Calculated properties

| Formula | System | Functional | Remark | ¹¹⁵In quadrupolar coupling constant C_Q [MHz] | η (EFG) |
|---|---|---|---|---|---|
| am-InGaZnO4 | In atom (bonded to 4 O; 3.64 Å from the defect) at interstitial H (charge +1; as a hydroxyl; nearest metals Zn at 2.5 Å, Ga at 2.5 Å, In at 2.6 Å, In at 3.4 Å and In at 3.4 Å) | r2SCAN meta-GGA | such values missed their lab check, which had only other elements; a learned potential made the glass | 194 | 0.70 |